Simulation summary

Y<sub>2</sub>Rh<sub>3</sub>PdGe<sub>4</sub> [P-4m2]; r2SCAN; real permittivity ε′ at 633 nm: -4.4; imaginary part of the dielectric function at 633 nm: 13
Pd<sub>2</sub>SbTe<sub>2</sub> [C2/m]; r2SCAN; palladium electric field gradient (V<sub>zz</sub>): -4.00 ×10²¹ V/m²; asymmetry parameter of the electric field gradient at Pd: 0.46; magnitude of the Pd quadrupole coupling constant: 63.9 MHz; maximum palladium nuclear quadrupole resonance (NQR) frequency: 18.4 MHz; antimony electric field gradient (V<sub>zz</sub>): -21.7 ×10²¹ V/m²; asymmetry parameter of the electric field gradient at Sb: 0.76
Y<sub>2</sub>Ni<sub>4</sub>Al<sub>5</sub> [Fmmm]; r2SCAN; volume: 16.2 A^3/atom
Mg7Pd [R-3m]; r2SCAN; CIELAB lightness L*: 93; redness (a*): -1; color parameter b*: 0.00; CIELAB chroma C*: 1